compound	symmetry	theory	ΔE_f(RPA) − ΔE_f(DFT) [eV per atom]
tetragonal PdO	P42/mmc	derived from r2SCAN and from the RPA on formation and cohesion (on r2SCAN's orbitals)	0.026
Ag2MgSiSe3S	#8	derived from r2SCAN and from the RPA on formation and cohesion (on r2SCAN's orbitals)	-0.01